Relaxed structures from a DFT study of an O vacancy near the interface of Al2O3 on 4H-SiC(0001)

They can include metastable forms and reference structures, such as a clean host or a free molecule. Learned potentials proposed many of the starting structures, and made any amorphous part.

A reaction's end (Al50C75H5O80Si75, charge +1), relaxed in HSE06:
285
Lattice="11.0974 0 0 -0.4268 11.0892 0 0.2194 0.2714 24.2736" pbc="T T T"
C 8.169 0.781 0.135
C 10.318 3.065 0.227
C 7.308 3.732 0.222
C 4.275 4.421 0.182
C 6.479 6.642 0.236
C 0.431 8.19 0.212
C 5.579 9.614 0.192
C 0.05 0.073 0.294
C 5.167 1.503 0.324
C 3.424 7.498 0.278
C 8.673 8.896 0.255
C 2.58 10.461 0.282
C 2.206 2.32 0.378
C 1.283 5.217 0.367
C 9.453 5.963 0.431
Si 6.477 0.251 0.816
Si 8.6 2.506 0.801
Si 4.733 6.176 0.775
Si 6.888 8.387 0.801
Si 0.451 1.824 0.89
Si 5.601 3.256 0.852
Si 7.726 5.435 0.912
Si 1.698 6.998 0.87
Si 3.914 9.193 0.911
Si 0.867 9.883 0.892
Si 8.994 10.665 0.862
Si 3.484 1.057 0.991
Si 2.629 4.04 1.006
Si 9.907 7.684 0.995
Si 10.699 4.725 1.057
C 6.465 0.287 2.732
C 8.596 2.512 2.73
C 4.733 6.215 2.71
C 6.904 8.429 2.719
C 3.47 1.048 2.832
C 0.487 1.793 2.781
C 5.6 3.26 2.756
C 7.729 5.462 2.796
C 1.748 6.957 2.776
C 9.878 7.696 2.847
C 3.887 9.194 2.782
C 0.911 9.913 2.78
C 9.019 10.656 2.758
C 2.615 4.016 2.851
C 10.715 4.731 2.887
Si 1.753 0.548 3.418
Si 9.865 1.293 3.394
Si 6.889 2.019 3.368
Si 3.91 2.78 3.435
Si 8.994 4.225 3.434
Si 6.015 4.988 3.391
Si 3.045 5.751 3.416
Si 8.157 7.195 3.411
Si 5.184 7.938 3.361
Si 2.185 8.681 3.412
Si 10.296 9.431 3.419
Si 7.313 10.152 3.38
Si 4.341 10.901 3.416
Si 0.908 3.502 3.46
Si 0.059 6.47 3.461
C 1.761 0.551 5.305
C 9.87 1.296 5.293
C 6.883 2.025 5.277
C 3.904 2.774 5.317
C 0.914 3.506 5.334
C 9.008 4.241 5.32
C 6.021 4.994 5.29
C 3.047 5.741 5.308
C 0.061 6.47 5.336
C 8.158 7.207 5.304
C 5.179 7.944 5.273
C 2.191 8.684 5.305
C 10.299 9.435 5.306
C 7.311 10.157 5.281
C 4.328 10.902 5.301
Si 6.461 0.3 5.911
Si 3.472 1.044 5.92
Si 0.481 1.778 5.927
Si 8.581 2.518 5.922
Si 5.616 3.268 5.915
Si 2.625 4.011 5.931
Si 10.723 4.74 5.938
Si 7.73 5.483 5.922
Si 4.753 6.228 5.925
Si 1.769 6.964 5.942
Si 9.868 7.708 5.925
Si 6.878 8.439 5.92
Si 3.903 9.176 5.921
Si 0.911 9.915 5.926
Si 9.014 10.661 5.915
C 6.452 0.3 7.8
C 3.472 1.049 7.804
C 0.487 1.779 7.808
C 8.58 2.523 7.814
C 5.622 3.275 7.806
C 2.629 4.012 7.816
C 10.728 4.743 7.82
C 7.744 5.492 7.807
C 4.757 6.231 7.819
C 1.771 6.96 7.827
C 9.872 7.712 7.804
C 6.875 8.444 7.814
C 3.899 9.182 7.82
C 0.915 9.91 7.811
C 9.012 10.664 7.803
Si 8.146 0.793 8.431
Si 5.185 1.547 8.415
Si 2.197 2.286 8.424
Si 10.296 3.009 8.417
Si 7.323 3.784 8.447
Si 4.341 4.502 8.435
Si 1.342 5.234 8.445
Si 9.45 5.993 8.436
Si 0.482 8.185 8.444
Si 8.584 8.937 8.434
Si 2.616 10.417 8.442
Si 10.73 11.138 8.425
Si 6.469 6.716 8.455
Si 3.476 7.461 8.457
Si 5.601 9.673 8.468
C 8.124 0.792 10.332
C 5.183 1.564 10.29
C 2.199 2.299 10.325
C 10.29 2.999 10.296
C 4.349 4.495 10.341
C 1.346 5.221 10.35
C 9.472 6.009 10.311
C 6.479 6.71 10.344
C 0.492 8.175 10.34
C 8.58 8.946 10.314
C 2.61 10.435 10.345
C 10.731 11.128 10.312
C 7.34 3.804 10.374
C 3.47 7.462 10.361
C 5.59 9.675 10.391
Si 3.479 1.081 10.912
Si 0.487 1.774 10.88
Si 8.585 2.51 10.856
Si 5.644 3.269 10.909
Si 2.635 4.015 10.918
Si 10.713 4.736 10.917
Si 4.775 6.233 10.946
Si 9.868 7.733 10.947
Si 0.91 9.895 10.943
Si 9.003 10.664 10.892
Si 6.407 0.32 10.989
Si 7.806 5.552 11.028
Si 1.764 6.934 10.956
Si 6.882 8.431 10.996
Si 3.876 9.192 10.976
H 0.518 1.736 12.357
H 4.745 6.195 12.439
O 8.506 2.445 12.535
O 10.636 4.656 12.505
O 9.068 10.741 12.535
O 6.189 0.455 12.631
O 3.58 1.212 12.574
O 5.671 3.172 12.623
O 2.799 4.03 12.608
O 1.845 6.889 12.623
O 9.758 7.907 12.606
O 6.924 8.286 12.592
O 3.717 9.313 12.63
O 0.878 9.694 12.594
O 8.043 5.7 12.662
Al 4.063 2.912 13.458
Al 8.127 7.438 13.541
Al 7.037 2.37 13.647
Al 9.413 4.105 13.615
Al 2.089 8.516 13.615
Al 10.137 9.447 13.646
Al 4.238 10.968 13.553
Al 9.551 1.038 13.748
Al 2.55 5.402 13.92
O 10.342 2.602 14.131
O 10.441 11.13 14.418
O 7.92 1.056 14.621
O 4.754 1.707 14.648
O 7.778 3.779 14.567
O 8.712 8.908 14.611
O 2.709 10.189 14.616
O 3.911 4.303 14.732
O 2.881 7.058 14.718
O 0.507 8.885 14.795
Al 0.983 10.807 14.926
O 1.285 4.478 14.981
O 9.83 5.215 15.02
O 1.984 1.55 15.133
Al 0.657 2.761 15.122
O 5.183 10.303 15.081
O 7.665 6.82 15.221
Al 8.088 5.168 15.644
Al 6.592 11.145 15.734
Al 3.587 1.555 15.948
Al 0.177 5.461 15.987
Al 3.828 9.628 16.057
Al 8.144 8.4 16.218
Al 4.337 4.296 16.446
Al 2.839 7.163 16.478
O 0.964 6.894 16.584
Al 0.355 8.604 16.641
O 10.904 2.375 16.662
O 0.507 10.639 16.69
O 6.056 4.233 16.823
O 2.297 8.892 16.838
O 4.497 7.995 16.852
O 7.357 10.027 16.873
O 6.377 1.326 16.981
O 3.393 11.177 16.968
O 9.691 8.439 17.165
O 8.856 5.058 17.286
O 3.2 5.501 17.251
H 5.564 0.962 17.366
Al 0.186 0.942 17.625
O 0.325 4.703 17.648
O 7.271 7.446 17.695
Al 6.816 2.953 17.765
Al 10.011 3.567 17.779
Al 1.886 10.419 17.881
O 8.502 2.639 18.125
Al 5.615 7.779 18.214
O 1.829 1.098 18.382
Al 1.865 5.154 18.439
Al 8.611 6.472 18.352
Al 3.294 2.126 18.507
O 0.579 9.028 18.642
O 9.602 11.213 18.566
Al 7.153 10.303 18.676
O 5.545 9.499 18.864
Al 9.892 9.03 19.011
O 10.637 2.584 19.229
O 2.38 3.542 19.194
O 2.703 9.989 19.346
O 4.63 1.182 19.417
Al 9.123 1.452 19.434
O 6.138 3.454 19.413
O 9.812 7.202 19.413
O 5.353 6.464 19.532
O 7.367 0.794 19.56
O 8.177 9.262 19.619
O 8.116 5.491 19.749
O 1.699 6.425 19.692
Al 4.313 10.452 19.695
Al 1.787 8.403 19.859
Al 6.458 5.12 19.973
Al 1.02 2.808 20.118
Al 5.89 2.04 20.496
O 3.388 8.133 20.619
Al 9.424 6.267 20.926
O 10.197 9.685 20.951
O 1.506 1.343 21.052
Al 4.423 6.891 21.09
O 9.608 1.154 21.22
O 0.683 4.158 21.189
Al 1.503 5.793 21.439
Al 8.509 9.17 21.424
Al 11.139 0.246 21.51
O 1.365 9.075 21.531
O 4.51 10.33 21.45
O 4.397 2.519 21.609
O 3.421 5.458 21.611
O 11.021 6.828 21.73
O 8.282 7.379 21.714
O 7.193 2.327 21.807
O 6.447 5.143 21.798
O 5.734 7.875 21.866
O 9.247 4.676 22.008
O 7.267 10.349 21.977
Al 3.022 9.323 22.063
Al 2.957 1.423 22.153
Al 8.25 0.932 22.402
Al 7.657 3.948 22.533
Al -0.008 8.503 22.543
Al 5.751 9.59 22.505
Al 3.932 4.049 22.631
Al 6.888 6.779 22.586
Al 10.84 4.197 22.741
O 3.535 8.037 23.137
O 9.359 9.13 23.129
O 2.752 10.946 23.055
O 0.389 0.335 23.155
O 2.6 2.807 23.194
O 1.225 5.25 23.227
H 5.363 1.767 23.505
H 9.722 6.28 23.616
